Formula	Space group	System	Functional	Remark	Result
trigonal Lu2O2Te	P-3m1	-	PBEsol	-	compression modulus 113 GPa
monoclinic PbGe	C2/m	at 2 GPa	r2SCAN	without LO-TO splitting	highest optical phonon frequency at Γ 263 1/cm
tetragonal Al4P2AsSb	P-4m2	-	PBEsol	-	calculated E_gap 0.63 eV
monoclinic Cu3TlO2	P2	at 10 GPa	r2SCAN	without LO-TO splitting	highest optical phonon frequency at Γ 703 1/cm